Calculated properties

When the monoclinic Zr5TiC6 (100) surface (space group C2/m) (13.8-Å-thick slab) is calculated with vdW-DF-C09 (remark: doubtful: it includes the strain energy of another functional's geometry), the surface energy is 2.04 J/m2. We ran HSE06 on the hexagonal MgScNi (10-10) surface (space group P-62m) (18.2-Å-thick slab) (remark: doubtful: it includes the strain energy of another functional's geometry) and found that its surface energy is 1.18 J/m2. We ran PBEsol on the tetragonal Mn2AlSi (100) surface (space group I4/mmm) (3.7-Å-thick slab) and found that its surface energy is 1.89 J/m2. When the tetragonal MgAuZn2 (100) surface (space group I-4m2) (12.2-Å-thick slab) is calculated with r2SCAN+SOC (remark: doubtful: it includes the strain energy of another functional's geometry), the surface energy is 1.02 J/m2. We ran HSE06 on the trigonal NiAgCu4 (10-10) surface (space group P-3m1) (4.5-Å-thick slab) (remark: doubtful: it includes the strain energy of another functional's geometry) and found that its surface energy is 1.23 J/m2. We ran r2SCAN on the monoclinic Pb3SnSe2Te2 (010) surface (space group Cm) (4.4-Å-thick slab) and found that its surface energy is 0.19 J/m2. We ran r2SCAN on the (101) surface of Nb4Ir5Zn (space group P4/mmm) (8.5 Å film) and found that its surface energy is 2.82 J/m2. When the tetragonal SrAu2Zn2 (100) surface (space group I4/mmm) (8.4-Å-thick slab) is calculated with r2SCAN, the surface energy is 0.89 J/m2. We ran PBEsol on the rhombohedral CsPtF6 (11-20) surface (space group R-3m) (8.0-Å-thick slab) and found that its surface energy is 0.07 J/m2. When the tetragonal NbMo2 (001) surface (space group I4/mmm) (19.1-Å-thick slab) is calculated with PET-OMat-S (machine-learned potential), the surface energy is 3.50 J/m2. We ran MACE-MPA-0 (machine-learned potential) on the rhombohedral Zr3NbC2N2 (11-20) surface (space group R-3m) (6.4-Å-thick slab) and found that its surface energy is 2.62 J/m2. We ran HISS on the monoclinic CsSnSb (010) surface (space group C2/m) (8.9-Å-thick slab) (remark: doubtful: it includes the strain energy of another functional's geometry) and found that its surface energy is 0.28 J/m2. We ran SevenNet-0 (machine-learned potential) on the tetragonal CaNiSb2 (100) surface (space group P4/nmm) (8.6-Å-thick slab) and found that its surface energy is 0.38 J/m2. We ran SevenNet-0 (machine-learned potential) on the orthorhombic MgTbNi (001) surface (space group Cmcm) (9.8-Å-thick slab) and found that its surface energy is 0.89 J/m2. We ran MS0 on the tetragonal Fe4Al3Si (110) surface (space group P4/mmm) (9.9-Å-thick slab) (remark: doubtful: it includes the strain energy of another functional's geometry) and found that its surface energy is 2.29 J/m2. We ran SevenNet-0 (machine-learned potential) on the rhombohedral MgLaPd2 (11-20) surface (space group R-3m) (9.0-Å-thick slab) and found that its surface energy is 0.82 J/m2. When the monoclinic MgAl2GeO6 (110) surface (space group C2/c) (12.5-Å-thick slab) is calculated with r2SCAN (remark: doubtful: it includes the strain energy of another functional's geometry), the surface energy is 1.13 J/m2. We ran vdW-DF-cx on the tetragonal MoRh3Al2 (110) surface (space group P4/mmm) (6.1-Å-thick slab) (remark: doubtful: it includes the strain energy of another functional's geometry) and found that its surface energy is 2.72 J/m2. We ran SevenNet-0 (machine-learned potential) on the tetragonal PrZnSbO (100) surface (space group P4/nmm) (8.2-Å-thick slab) and found that its surface energy is 0.66 J/m2. When the (11-20) surface of Ca4PdAu2Ag (space group R-3m) (12.6 Å film) is calculated with PET-OMat-S (machine-learned potential), the surface energy is 0.51 J/m2. When the monoclinic Ti2Ru3Ni2Al3 (110) surface (space group C2/m) (8.0-Å-thick slab) is calculated with HSE06 (remark: doubtful: it includes the strain energy of another functional's geometry), the surface energy is 2.50 J/m2. We ran r2SCAN+SOC on the orthorhombic Pt5Zn2Al (100) surface (space group Pbam) (10.8-Å-thick slab) (remark: doubtful: it includes the strain energy of another functional's geometry) and found that its surface energy is 1.95 J/m2. We ran MACE-MPA-0 (machine-learned potential) on the orthorhombic Sn3GeO8 (001) surface (space group Immm) (10.0-Å-thick slab) and found that its surface energy is 1.04 J/m2. We ran PBEsol on the tetragonal LaRhP (110) surface (space group I41md) (7.2-Å-thick slab) and found that its surface energy is 1.25 J/m2.